N₃NiTi₂ [C2/m, no. 12] was studied in DFT-r2SCAN, where its modulus of rigidity equals 64 GPa and its modulus of elasticity equals 174 GPa.

B₄Fe₂Mn [Immm, no. 71] was studied in DFT-r2SCAN, where its modulus of rigidity equals 170 GPa and its modulus of elasticity equals 411 GPa.

CrGa₃N₂Nb₆ [R32, no. 155] was studied in DFT-r2SCAN, where its modulus of rigidity equals 118 GPa and its modulus of elasticity equals 297 GPa.

Within DFT-PBEsol, AlCMn₂ [R-3m, no. 166] is found to have a modulus of rigidity of 97 GPa and a modulus of elasticity of 242 GPa.

Within r2SCAN+rVV10, BiSc [P6₃/mmc, no. 194] is found to have a modulus of rigidity of 39.5 GPa and a modulus of elasticity of 98.6 GPa.

Within DFT-r2SCAN, CaCl2F12 [P-3] is found to have a modulus of rigidity of 3 GPa and a modulus of elasticity of 9 GPa.

Within DFT-r2SCAN, Pt₂Si [P-62m, no. 189] is found to have a modulus of rigidity of 32 GPa and a modulus of elasticity of 92 GPa.

zinc-blende BeSe [F-43m] was studied in DFT-r2SCAN, where its modulus of rigidity equals 57 GPa and its modulus of elasticity equals 138 GPa.

Within DFT-r2SCAN, FePdGa3 [P3m1] is found to have a modulus of rigidity of 45 GPa and a modulus of elasticity of 120 GPa.

Within DFT-r2SCAN, Cu₉Mn₄Ni₂Pd [P4/mmm, no. 123] is found to have a modulus of rigidity of 55 GPa and a modulus of elasticity of 147 GPa.

Al₄LaRhSi₂Y [I4mm, no. 107] was studied in DFT-r2SCAN, where its modulus of rigidity equals 63 GPa and its modulus of elasticity equals 154 GPa.

BOs₈Zr [P-31m, no. 162] was studied in DFT-r2SCAN, where its modulus of rigidity equals 117 GPa and its modulus of elasticity equals 316 GPa.

Within DFT-r2SCAN, Al4BC [P3m1] is found to have a modulus of rigidity of 60 GPa and a modulus of elasticity of 152 GPa.

O₃PdSr₂ [Immm, no. 71] was studied in r2SCAN+rVV10, where its modulus of rigidity equals 66 GPa and its modulus of elasticity equals 165 GPa.

Mn₂O₆Pt [P-31m, no. 162] was studied in r2SCAN+U+rVV10, where its modulus of rigidity equals 50 GPa and its modulus of elasticity equals 123 GPa.

Within DFT-r2SCAN, Co₄GaNi₈Zn₃ [Pm-3m, no. 221] is found to have a modulus of rigidity of 51 GPa and a modulus of elasticity of 140 GPa.

Fe₄Nb₄Si₄Ta [I4/m, no. 87] was studied in DFT-r2SCAN, where its modulus of rigidity equals 101 GPa and its modulus of elasticity equals 258 GPa.

Within DFT-r2SCAN, Cd₃CoCr₇FeS₁₆ [P6₃mc, no. 186] is found to have a modulus of rigidity of 36 GPa and a modulus of elasticity of 94 GPa.

Ag₁₂Au₃BrSTe₆ [R3, no. 146] was studied in r2SCAN+rVV10, where its modulus of rigidity equals 11.6 GPa and its modulus of elasticity equals 32.2 GPa.

Within r2SCAN+U, Fe₃O₁₅Rh₇ [P6₃/mcm, no. 193] is found to have a modulus of rigidity of 76 GPa and a modulus of elasticity of 199 GPa.

VSiO3 [R-3] was studied in r2SCAN+U, where its modulus of rigidity equals 141 GPa and its modulus of elasticity equals 351 GPa.

Within DFT-r2SCAN, Sc2Pd3PtGa2 [Pmc21] is found to have a modulus of rigidity of 38.9 GPa and a modulus of elasticity of 107 GPa.

Li3WO4(OH) [P-1] was studied in DFT-r2SCAN, where its modulus of rigidity equals 41 GPa and its modulus of elasticity equals 103 GPa.

Within r2SCAN+U, Cu₃FeO₅Sr₂ [Cmcm, no. 63] is found to have a modulus of rigidity of 27 GPa and a modulus of elasticity of 72 GPa.

Within r2SCAN+U, CuO₂Pt [I4₁22, no. 98] is found to have a modulus of rigidity of 48 GPa and a modulus of elasticity of 132 GPa.

Within r2SCAN+U, Cu₈O₂₃Sr₁₆ [P-1, no. 2] is found to have a modulus of rigidity of 57 GPa and a modulus of elasticity of 145 GPa.

GaLiMn₂Pt₂ [Pmmm, no. 47] was studied in DFT-r2SCAN, where its modulus of rigidity equals 54 GPa and its modulus of elasticity equals 141 GPa.

Within DFT-r2SCAN, Cr3BC [Pnma] (no spin) is found to have a modulus of rigidity of 132 GPa and a modulus of elasticity of 347 GPa.

PtCd [P4/mmm] was studied in DFT-r2SCAN, where its modulus of rigidity equals 53.8 GPa and its modulus of elasticity equals 145 GPa.

Within r2SCAN+rVV10, Ca₃NOPm₃Tl₂ [P4mm, no. 99] is found to have a modulus of rigidity of 54.3 GPa and a modulus of elasticity of 130 GPa.

La5Cu4GaAl15 [I4] was studied in DFT-r2SCAN, where its modulus of rigidity equals 55 GPa and its modulus of elasticity equals 136 GPa.

Within r2SCAN+U, strontium hexaferrite (Fe₁₂O₁₉Sr) is found to have a modulus of rigidity of 75 GPa and a modulus of elasticity of 198 GPa. Experiment gives Fe12O19Sr (P63/mmc) a Young's modulus of 180 GPa (ceramic, 296 K).